First-principles data

DD-PBE0 on HSE06 geometries predicts that the complex formed by the H interstitial and a Mn-for-Ga substitution in GaN (gallium(III) nitride) (charge +1, spin 2, about Cs symmetry, nucleus: Ga with 4 N at 1.91 to 1.99 Å and 1 Mn at 2.72 Å, 2.72 Å from the atom with the most spin, mean of 2 alike) has a ⁶⁹Ga quadrupole coupling constant of -20.5 MHz and an integrated spin magnetization in the atom's Voronoi volume of 0.006 electrons.

PBEsol on HSE06 geometries gives a Mo-for-Ga substitution in beta-gallia (space group C2/m, no. 12) (charge +1, spin 1, on the Ga site with 6 O at a mean 2.00 Å, about C1 symmetry, nucleus: Ga with 4 O at 1.82 to 1.87 Å, 3.36 Å from the atom with the most spin) a ⁶⁹Ga quadrupole coupling constant of 19.2 MHz and an integrated spin magnetization in the atom's Voronoi volume of 0.008 electrons.